Crystal, Space group, System, Method, Remark, Result
DyCu3B2, "P6/mmm, hexagonal", -, PBEsol, doubtful, average DOS within approximately ±0.2 eV of the Fermi level 1.397 states/eV per atom
Mg3RuPd2Pb3, "P-62m, hexagonal", in the unit cell of Mg3RuPd2Sn3, SCAN, -, average DOS within approximately ±0.2 eV of the Fermi level 0.410 states/eV per atom
NbCo3NiAg, R3m, at 6 GPa, PBEsol, -, average DOS within approximately ±0.2 eV of the Fermi level 1.061 states/eV per atom; spin polarization near the Fermi level -42.52 %; max. atomic spin moment ms 0.795 Bohr magnetons
Zr3MoSe6, "R-3, rhombohedral", -, TM, -, average DOS within approximately ±0.2 eV of the Fermi level 0.467 states/eV per atom; spin polarization near the Fermi level -1.77 %; max. atomic spin moment ms 1.424 Bohr magnetons
W2Ni, "I4/mcm, tetragonal", -, LDA, -, average DOS within approximately ±0.2 eV of the Fermi level 1.035 states/eV per atom
Pd5Ag2Te, "I4mm, tetragonal", -, LDA, -, average DOS within approximately ±0.2 eV of the Fermi level 0.490 states/eV per atom
Ca2SnTe5, "Cm, monoclinic", in the unit cell of Ba2SnTe5, AM05, -, average DOS within approximately ±0.2 eV of the Fermi level 0.091 states/eV per atom
WGaP, "C2, monoclinic", "(001) biaxial strain, ε = +1.5%", WC, -, average DOS within approximately ±0.2 eV of the Fermi level 0.299 states/eV per atom
Au3Cd, "I4/mmm, tetragonal", in the unit cell of Au3In, BEEF-vdW, -, average DOS within approximately ±0.2 eV of the Fermi level 0.300 states/eV per atom; Fermi velocity averaged over the Fermi surface 13.44 10⁵ m/s
TaRh6Ga, "P4/mmm, tetragonal", -, WC, -, average DOS within approximately ±0.2 eV of the Fermi level 0.751 states/eV per atom
Nb6Cr, C2/m, -, LDA, -, average DOS within approximately ±0.2 eV of the Fermi level 1.261 states/eV per atom
Ti2CoAl5, "C2/m, monoclinic", -, LDA, -, average DOS within approximately ±0.2 eV of the Fermi level 0.645 states/eV per atom
Ni2Co7, "Immm, orthorhombic", "(100) biaxial strain, ε = -1%", PBEsol, -, average DOS within approximately ±0.2 eV of the Fermi level 1.058 states/eV per atom; spin polarization near the Fermi level -71.09 %; max. atomic spin moment ms 1.676 Bohr magnetons; energy relative to the unstrained structure 3.199 meV per atom; average in-plane stress (tensile positive) -4.973 GPa
CaNi2As2, P4/nmm, -, r2SCAN, "doubtful: the k-mesh, or the interpolation on it, may be too coarse", average DOS within approximately ±0.2 eV of the Fermi level 0.592 states/eV per atom
Ta2Cr3Ru, "R-3m, rhombohedral", -, r2SCAN+SOC, -, average DOS within approximately ±0.2 eV of the Fermi level 1.250 states/eV per atom
Ti2Ir3Ni2Al3, "P4mm, tetragonal", -, WC, -, average DOS within approximately ±0.2 eV of the Fermi level 0.680 states/eV per atom
Au2Pt7, "P-31m, trigonal", -, AM05, -, average DOS within approximately ±0.2 eV of the Fermi level 1.317 states/eV per atom
Sc3Mn2Pd, "P4/mmm, tetragonal", in the unit cell of Ti3Mn2Pd, r2SCAN, -, average DOS within approximately ±0.2 eV of the Fermi level 0.838 states/eV per atom; spin polarization near the Fermi level -69.67 %; max. atomic spin moment ms 1.731 Bohr magnetons
YGa3, "Pm-3m, cubic", "(001) biaxial strain, ε = -3%", LDA, -, average DOS within approximately ±0.2 eV of the Fermi level 0.407 states/eV per atom; energy relative to the unstrained structure 20.72 meV per atom; average in-plane stress (tensile positive) -6.120 GPa
NbRuO4, Cmmm, -, v2-sregTM, -, average DOS within approximately ±0.2 eV of the Fermi level 0.626 states/eV per atom
AuIn4P2, "C2/m, monoclinic", -, r2SCAN, -, average DOS within approximately ±0.2 eV of the Fermi level 0.341 states/eV per atom
TiNb9, "P4/mmm, tetragonal", -, r2SCAN, -, average DOS within approximately ±0.2 eV of the Fermi level 1.552 states/eV per atom
Ta2Co, "I4/mcm, tetragonal", "(110) biaxial strain, ε = +1%", TM, "doubtful: the average over energy may be far from the value at the Fermi level itself, and can even change the other way", average DOS within approximately ±0.2 eV of the Fermi level 0.889 states/eV per atom
Ta5Al2C3, "R-3m, rhombohedral", in the unit cell of Ta5Ga2C3, PBEsol, -, average DOS within approximately ±0.2 eV of the Fermi level 0.235 states/eV per atom
Y3Zn2Ga, "P-3m1, trigonal", "(0001) biaxial strain, ε = +1.6%", PBEsol, -, average DOS within approximately ±0.2 eV of the Fermi level 0.917 states/eV per atom; energy relative to the unstrained structure 5.496 meV per atom; average in-plane stress (tensile positive) 2.423 GPa
B11 TiAu, "P4/nmm, tetragonal", +1.6% strain applied along the [001] axis, HSEsol, -, average DOS within approximately ±0.2 eV of the Fermi level 0.384 states/eV per atom; Fermi velocity averaged over the Fermi surface 5.879 10⁵ m/s
TiTa2NiSi4, "Pmm2, orthorhombic", -, BEEF-vdW, -, average DOS within approximately ±0.2 eV of the Fermi level 0.655 states/eV per atom
Hf3Ge2, "P4/mbm, tetragonal", +2.25% [001]/[110] shear strain, MS1, -, average DOS within approximately ±0.2 eV of the Fermi level 0.701 states/eV per atom
Hg2ZnTe3, "I4/mmm, tetragonal", -, r2SCAN, -, average DOS within approximately ±0.2 eV of the Fermi level 0.467 states/eV per atom
D022 NbAl3, I4/mmm, -, LDA (VWN), -, average DOS within approximately ±0.2 eV of the Fermi level 0.165 states/eV per atom; Fermi velocity averaged over the Fermi surface 2.887 10⁵ m/s
ZrNbSe4, "P2/m, monoclinic", "+3% strain along [001], no Poisson relaxation", v2-sregTM, -, average DOS within approximately ±0.2 eV of the Fermi level 0.480 states/eV per atom
Y3Ni2AuAl3, "P-62m, hexagonal", -, OFR2, -, average DOS within approximately ±0.2 eV of the Fermi level 0.738 states/eV per atom